With r2SCAN meta-GGA, we obtain for the (10-12) facet of MoCoP₂ (No. 194) (NSP calculation) a work function of 4.86 eV.
With r2SCAN meta-GGA, we obtain for the (100) facet of Sr₅Bi₃O₁₂ (No. 2) a surface energy of 0.94 J/m².